DFT results

Within r2SCAN, an In atom (bonded to 5 O at 2.04 to 2.27 Å) in low-density non-crystalline InGaZnO4 (mass density 4.75 g/cm³) (defect-free, quenched sample 3) (remark: such values missed their lab check, which had only other elements; a learned potential made the glass) is found to have a ¹¹⁵In quadrupole coupling C_Q (eQV_zz/h) of -140 MHz and a quadrupole asymmetry parameter η of 0.33.